Simulation summary

titanium selenide (Ti2Se3) (space group R-3m, no. 166), under uniaxial strain of -1% in the [11-20] direction by HISS => DOS within ~0.2 eV of EF 0.467 states/eV per atom
Rh5Cu2 intermetallic (space group Immm, no. 71), +2.4% axial strain along [001] at fixed cross-section by r2SCAN (remark: doubtful: the average over energy may be far from the value at the Fermi level itself, and can even change the other way) => DOS within ~0.2 eV of EF 1.285 states/eV per atom
Hf2CoAl4 (space group Cm), on the lattice of Ti2CoAl4 by HSE06 => DOS within ~0.2 eV of EF 0.452 states/eV per atom
PtPdSi (space group F-43m) by PBEsol => DOS within ~0.2 eV of EF 0.464 states/eV per atom, avg. Fermi velocity vF 6.296 10⁵ m/s, E − E(Pnma) 48.56 meV per atom
Au4Ga3Bi3 intermetallic (space group P3m1, no. 156), under biaxial strain of +1% in the (0001) plane, other dimensions fixed by HSE06 => DOS within ~0.2 eV of EF 0.346 states/eV per atom, E(ε) − E(0) 2.373 meV per atom, average of the two in-plane principal stresses (tension taken as positive) 1.565 GPa
Ta4SiC5 (space group R3m) by r2SCAN+rVV10 => DOS within ~0.2 eV of EF 0.502 states/eV per atom
1T-NbS2 (space group P-3m1, no. 164), at p = 0.5 GPa by PBEsol => DOS within ~0.2 eV of EF 0.606 states/eV per atom, avg. Fermi velocity vF 4.443 10⁵ m/s
Pd4Cu3Sn intermetallic (space group I4/mmm, no. 139) by r2SCAN => DOS within ~0.2 eV of EF 0.291 states/eV per atom